crystal, symmetry, method, result
Tl3SrNi2F9, P-3m1, r2SCAN+U, magnitude of the Ni spin magnetic moment with spin-orbit coupling 1.74 μ_B
Tl2SmErS4, P2/m, r2SCAN+rVV10, energy separation ΔE to the next valence band 0.78 eV
CaIr5Zn7, Imm2, r²SCAN, modulus of rigidity (G) 60.3 GPa; elastic modulus 160 GPa; Poisson ratio (ν) 0.32; volumetric mass density 11.9 g/cm^3; bulk modulus −V(∂P/∂V) 149 GPa; universal anisotropic index 0.74
RbAtCl4, I4/mcm, r2SCAN+rVV10 shifted to the HSE06 gap, n_o(589 nm) 1.90; refractive index along the c axis at 589 nm 2.16
Sn2PtNiMg2Li2, P-4m2, r²SCAN, density of states at the Fermi energy including spin-orbit interaction 0.29 per eV per atom
Al2RhZr6, P-62m, r²SCAN, CIELAB lightness L* 78; a* 1; color parameter b* -2; C* 2
V2Rh6Pt, C2/m, r²SCAN, volume-specific absorption cross-section σ_abs/V of a small sphere in H₂O (400–700 nm) 6.1 μm²/μm³; volume-specific absorption cross-section σ_abs/V of a small sphere in H₂O (700–1350 nm) 2.0 μm²/μm³
SnAg2La, P6_3/mmc, r²SCAN, calculated energy gap including spin-orbit interaction 0.00 eV